Calculated properties

When monoclinic Sn2Ti2S5Se3 [Pm] is calculated with rev-vdW-DF2, the density of states within about 0.4 eV of the Fermi level is 0.300 states/eV per atom.

When CoAl [P63/mmc] is calculated with DFT (LDA) (remark: doubtful), the mean Fermi velocity is 2.925 10⁵ m/s.